Task: estimate the r2SCAN result for GaFe$_{2}$La [P6$_{3}$/mmc, No. 194] (ISPIN = 1).
Answer: electronic DOS in a window of about ±0.4 eV centered on the Fermi energy 1.208 states/eV per atom and ΔE relative to the FM-initialized calculation 508.6 meV per Fe atom

Task: estimate the PET-OMat-S (machine-learned potential) result for RhNiCo$_{8}$Ir$_{2}$ [C2, No. 5].
Answer: lowest optical-branch frequency at the BZ center (negative for an imaginary mode) 102.4 cm-1

Task: estimate the HSE12 result for Co$_{2}$TaB$_{4}$ [Immm, No. 71].
Answer: electronic DOS in a window of about ±0.2 eV centered on the Fermi energy 0.179 states/eV per atom

Q: What does EAM (force field) give for A15 AlMo$_{3}$ [Pm$\bar{3}$n, No. 223] (-2% uniaxial deformation along [111])?
A: The V/N is 16.3 Å³/atom.